First-principles data

DFT (PBEsol) run on 3C-SiC (F-43m) (remark: doubtful: it includes the strain energy of another functional's geometry) finished: structural energy difference relative to the R3m form = 1.22 meV/atom